DFT results

one Se atom on free-standing graphene with a six-atom hole (one ring) whose 6 rim atoms are replaced by O, at the transition state for passing through by r2SCAN+rVV10 (remark: within the noise) → 3rd-highest guest vibrational wavenumber in the frozen-sheet harmonic approximation, imaginary as negative -39 1/cm
pristine free-standing h-BN monolayer with one Si atom on its surface, at the transition state for passing through by r2SCAN+rVV10 (remark: bonds of the sheet break open) → guest harmonic frequency ω (highest mode, sheet held rigid) 645 1/cm, harmonic frequency of the adsorbate's 2nd highest mode (frozen substrate) 468 1/cm, 3rd highest guest harmonic frequency in the rigid-membrane approximation 192 1/cm
one HF molecule on defect-free suspended single-layer InSe, at the transition state for passing through by r2SCAN+rVV10 (remark: bonds of the sheet break open; the molecule splits and forms again on the way) → guest harmonic frequency ω (highest mode, sheet held rigid) 1263 1/cm, harmonic frequency of the adsorbate's 2nd highest mode (frozen substrate) 890 1/cm, 3rd highest guest harmonic frequency in the rigid-membrane approximation 832 1/cm, 4th highest normal-mode frequency of the guest in the harmonic, frozen-sheet approximation 463 1/cm, 5th highest normal-mode frequency of the guest in the harmonic, frozen-sheet approximation 200 1/cm, frozen-sheet imaginary wave number ν̃‡ along the reaction coordinate 109 1/cm
one NO molecule on free-standing monolayer h-BN with a ten-atom, two-ring pore whose 8 edge atoms are each terminated by one H, the relaxed defect's two sides differ, and one is called the upper, at the transition state for passing through by r2SCAN+rVV10 → guest harmonic frequency ω (highest mode, sheet held rigid) 1948 1/cm, harmonic frequency of the adsorbate's 2nd highest mode (frozen substrate) 139 1/cm, 3rd highest guest harmonic frequency in the rigid-membrane approximation 104 1/cm
one Br atom on free-standing monolayer h-BN with a four-atom hole (one B and its three neighbours), where it lands by r2SCAN+rVV10 (remark: within the noise) → harmonic frequency of the adsorbate's 2nd highest mode (frozen substrate) 89 1/cm, 3rd highest guest harmonic frequency in the rigid-membrane approximation 68 1/cm